Computed values

- Ba4Al6O12S (I-43m): HSE calculated direct gap E<sub>g</sub>,dir 4.272 eV
- SnSr<sub>3</sub>S (Pm-3m): HSE12s calculated direct gap E<sub>g</sub>,dir 0.326 eV
- CClN (Pmmn), at 4.5 GPa: HSE06+D3 calculated direct gap E<sub>g</sub>,dir 7.130 eV, directionally averaged hole effective mass (harmonic mean) 1.979 m_e
- ordered PbCd<sub>0.5</sub>Zn<sub>0.5</sub>OS (P3m1): HSEsol calculated direct gap E<sub>g</sub>,dir 2.753 eV
- ordered Rb<sub>0.5</sub>Na<sub>2.5</sub>As (Immm): r²SCAN calculated direct gap E<sub>g</sub>,dir 0.199 eV
- MgGeP2 (I-42d): GGA-PBEsol calculated direct gap E<sub>g</sub>,dir 1.292 eV; vs experiment: MgGeP2 (sphalerite, F-43m): band gap 2.0 eV
- Hg3MgS4 (Amm2): HSE calculated direct gap E<sub>g</sub>,dir 1.123 eV
- ordered GaAs<sub>0.125</sub>P<sub>0.375</sub>Sb<sub>0.5</sub> (C2): r²SCAN calculated direct gap E<sub>g</sub>,dir 1.023 eV